Computed values

the bcc W(110) / 2 atomic planes of hcp Ti(0001) / bcc W(110) junction, listed from the bottom up, matched at 15:14:15 surface cells, strained by up to 1.3%, close-packed rows parallel by RPBE (remark: the same calculation in r2SCAN missed its lab check; an idealized interface; a layer is distorted or partly rebuilt) -> interfacial adhesion energy between the Ti and the upper W 4.62 J m-2